Simulation summary

## C25H32N2O7 (space group P1)
r²SCAN+rVV10 results
bulk modulus K: 10 GPa

## sodium hexathiohypodiphosphate (Na₄P₂S₆) (space group C2/m)
DFT-r2SCAN results
bulk modulus K: 24 GPa

## Sc₃NiPd₂Sn₃ (space group P6̄2m)
DFT-r2SCAN results
bulk modulus K: 115 GPa

## ErHg (space group Pm-3m)
DFT-r2SCAN results
bulk modulus K: 78 GPa

## Ag₅ScF₈ (space group C2)
DFT-r2SCAN results
bulk modulus K: 59 GPa

## SrCo2SbN (space group Cmcm)
DFT-r2SCAN results
bulk modulus K: 65 GPa

## BaTiNb₂O₈ (space group C2/m)
DFT-r2SCAN results
bulk modulus K: 44 GPa

## CuMg₂Co₃O₈ (space group R3m)
r²SCAN+U results
bulk modulus K: 193 GPa

## Y3ScP4 (space group Cmmm)
DFT-r2SCAN results
bulk modulus K: 92 GPa

## PtCu2Au8 (space group C2/m)
DFT-r2SCAN results
bulk modulus K: 164 GPa

## ZrCuSiAs-type LaZnAsO
DFT-r2SCAN results
bulk modulus K: 75 GPa

## BaBi₄O₆Br₂ (space group I4/mmm)
r²SCAN+rVV10 results
bulk modulus K: 47 GPa